DFT results

Calculations on Sn on Hf's site next to Y on Hf's site in monoclinic HfO2 (space group P21/c) (charge +1, spin 1, about C1 symmetry, nucleus: O with 2 Hf at 2.11 to 2.20 Å and 1 Y at 2.25 Å, with the most spin) with PBEsol on HSE06 geometries yield an isotropic part of the ¹⁷O hyperfine tensor of -7.96 MHz, an anisotropic ¹⁷O hyperfine coupling constant b (A∥ = a + 2b) of -32.9 MHz, a nuclear quadrupole coupling constant of ¹⁷O of -7.19 MHz and a net spin within the atom's Voronoi cell of 0.453 electrons.

With PBEsol on HSE06 geometries, we obtain for the Ge–Nb complex (GeZr–NbZr) in monoclinic O<sub>2</sub>Zr (charge -2, spin 1/2, about C1 symmetry, nucleus: O with 1 Nb at 2.15 Å and 3 Zr at 2.17 to 2.28 Å, 2.15 Å from the atom with the most spin) an isotropic part of the ¹⁷O hyperfine tensor of 1.88 MHz, an anisotropic ¹⁷O hyperfine coupling constant b (A∥ = a + 2b) of -3.07 MHz, a nuclear quadrupole coupling constant of ¹⁷O of -1.02 MHz and a net spin within the atom's Voronoi cell of 0.029 electrons.

With DD-PBE0 on HSE06 geometries, we obtain for Al on Hf's site next to Al on Zr's site in HfZrO4 (space group Pc) (polar orthorhombic phase, Hf and Zr in alternate (001) planes, charge -1, spin 1/2, about C1 symmetry, nucleus: O with 1 Al at 1.99 Å, 1 Zr at 2.40 Å and 1 Hf at 2.42 Å, with the most spin) (remark: this charge is never the stable one) an isotropic part of the ¹⁷O hyperfine tensor of -45.6 MHz, an anisotropic ¹⁷O hyperfine coupling constant b (A∥ = a + 2b) of -122 MHz, a nuclear quadrupole coupling constant of ¹⁷O of -13.2 MHz and a net spin within the atom's Voronoi cell of 0.811 electrons.

Calculations on Mg on Al's site next to a vacancy of Al in θ-Al2O3 (space group C2/m) (charge -1, spin 3/2, on the Al site with 4 O at a mean 1.77 Å and the Al site with 6 O at a mean 1.93 Å, about Cs symmetry, nucleus: O with 3 Al at 1.92 to 1.94 Å, 1 Mg at 2.13 Å and 1 O at 2.17 Å, 3.4 Å from the atom with the most spin) with DD-PBE0 on HSE06 geometries (remark: the ground state is unsure) yield an isotropic part of the ¹⁷O hyperfine tensor of -14.1 MHz, an anisotropic ¹⁷O hyperfine coupling constant b (A∥ = a + 2b) of -24.9 MHz, a nuclear quadrupole coupling constant of ¹⁷O of -6.55 MHz and a net spin within the atom's Voronoi cell of 0.442 electrons.

Calculations on the Ti–vacancy complex (TiGa–VGa) in monoclinic Ga<sub>2</sub>O<sub>3</sub> (charge +1, spin 1/2, on the Ga site with 4 O at a mean 1.84 Å and the Ga site with 4 O at a mean 1.84 Å, about C2 symmetry, nucleus: O with 2 Ga at 1.87 to 2.03 Å and 1 Ti at 2.05 Å, 3.15 Å from the atom with the most spin, mean of 2 alike) with DD-PBE0 on HSE06 geometries (remark: the ground state is unsure; may be spin-contaminated) yield an isotropic part of the ¹⁷O hyperfine tensor of 55.7 MHz, an anisotropic ¹⁷O hyperfine coupling constant b (A∥ = a + 2b) of 81.6 MHz, a nuclear quadrupole coupling constant of ¹⁷O of -6.05 MHz and a net spin within the atom's Voronoi cell of -0.503 electrons.

Calculations on Sc replacing Hf (ScHf) in hafnon (HfO<sub>4</sub>Si) (charge +1, spin 1, about C1 symmetry, nucleus: O with 1 Si at 1.67 Å, 1 Hf at 2.15 Å and 1 Sc at 2.77 Å, 2.87 Å from the atom with the most spin) with PBEsol on HSE06 geometries (remark: a lower, rearranged state exists) yield an isotropic part of the ¹⁷O hyperfine tensor of -12.1 MHz, an anisotropic ¹⁷O hyperfine coupling constant b (A∥ = a + 2b) of -31.3 MHz, a nuclear quadrupole coupling constant of ¹⁷O of -5.88 MHz and a net spin within the atom's Voronoi cell of 0.463 electrons.

With DD-PBE0 on HSE06 geometries, we obtain for Re replacing Si (ReSi) in alpha-quartz O<sub>2</sub>Si (space group P3<sub>2</sub>21) (charge +2, spin 1/2, about C2 symmetry, nucleus: O with 1 Si at 1.73 Å and 1 Re at 1.77 Å, 1.77 Å from the atom with the most spin, mean of 2 alike) an isotropic part of the ¹⁷O hyperfine tensor of -9.37 MHz, an anisotropic ¹⁷O hyperfine coupling constant b (A∥ = a + 2b) of -18.8 MHz, a nuclear quadrupole coupling constant of ¹⁷O of -4.69 MHz and a net spin within the atom's Voronoi cell of 0.091 electrons.